{"formula": "In1 V8", "sg": "C2/m", "xc": "GGA-PBEsol", "mean density of states in a window of roughly ±0.4 eV centred on EF [states/eV per atom]": 1.251}